DFT results

## orthorhombic BeS2Zn (space group Pna21), (100) surface, t_film = 9.3 Å
WC results
remark: doubtful: it includes the strain energy of another functional's geometry
γ_surf: 0.67 J m⁻²